Calculations on CH3OH* → CH2OH* + H* on Ru(0001) at a p-cymene precoverage of 0.6 nm⁻² (1.59 nm² cell, cymene: p-cymene) with harmonic transition-state theory on rev-vdW-DF2 (remark: this method missed its lab check on clean surfaces' barriers; any barrier to entering the layer is left out) yield a log10 of the reactive sticking coefficient at 300 °C, neglecting site blocking by the layer of -3.2.